With r2SCAN meta-GGA, we obtain for Ni3InGeS2 (space group R-3m) an average volume per atom of 15 Å3/atom. With r2SCAN+rVV10, we obtain for LaIr3B2 (0001) (space group P6/mmm) a surface energy of 2.2 J/m².